| compound | case | theory | remark | result |
|---|---|---|---|---|
| reaction Ru(cymene)(chd)* → Ru(cyclo[CH2CHCHCHCHCH])(cymene)* + H* on Ru(0001) precovered with 5.7 CO per nm² | 1.59 nm² cell, chd: 1,3-cyclohexadiene, cymene: p-cymene | harmonic transition-state theory on r²SCAN+rVV10//rev-vdW-DF2 | the same calculation in rev-vdW-DF2 missed its lab check on clean surfaces' barriers; may be too fast, as any rise to the separated fragments isn't counted | log10 of the forward rate constant in s⁻¹ (200 °C) 5.9; log10 of the forward rate constant in s⁻¹ (300 °C) 7.2; log10 of the forward rate constant in s⁻¹ (400 °C) 8.2 |
| AlH2[MeC(NMe)2] on the Ni(111) surface | Me-amd: N,N'-dimethylacetamidinate | detailed balance with unit sticking on rev-vdW-DF2 | this method missed its lab check on binding energies; some starts fell apart, so it may be short-lived | log10 of the desorption rate constant in s⁻¹ (200 °C) -2.5; log10 of the desorption rate constant in s⁻¹ (300 °C) 1.4 |
| ZnO | Cu–Ga complex (Cu(Zn)–Ga(Zn)), charge +1, spin 1/2, about C1 symmetry, nucleus: O with 4 Zn at 1.97 to 1.98 Å, 4.97 Å from the atom with the most spin | DD-PBE0 on HSE06 geometries | - | isotropic ¹⁷O hyperfine coupling a -1.33 MHz; axial ¹⁷O hyperfine coupling b (A∥ = a + 2b) -0.61 MHz; quadrupole coupling eQVzz/h of ¹⁷O -0.45 MHz; net spin on the atom (in its Voronoi cell) 0.003 electrons |
| amorphous gallium zinc oxide with an atomic Ga:Zn ratio of 1:2 | O atom (bonded to 2 Ga and 1 Zn; 3.01 Å from the defect) at interstitial H (charge -1; as H on metal; nearest metals Zn at 1.6 Å, Zn at 1.8 Å, Ga at 3.2 Å, Ga at 3.4 Å and Zn at 3.5 Å) | HSE06 on r²SCAN geometries | such values missed their lab check; a learned potential made the glass; usually not the lowest form at this charge; includes a lasting rearrangement of the glass | quadrupole coupling C_Q of ¹⁷O 5.14 MHz |